formula	space group	method	result	experiment
CoNi$_{3}$Ru$_{3}$	Imm2	GGA-PBEsol	mass density 10.86 g/cm³; average nearest-neighbor distance 2.476 Å; a-axis length 2.584 Å; lattice parameter b 3.598 Å; cell length c 17.70 Å; average distance from the Ru site to its first coordination shell 2.564 Å	-
L12 Fe$_{3}$Ge	-	GGA-PBEsol	mass density 8.663 g/cm³; average nearest-neighbor distance 2.534 Å; a-axis length 3.584 Å; mean distance between the iron site and the 12 closest atoms 2.534 Å	a = 3.66 Å (cubic L1_2 (ε1))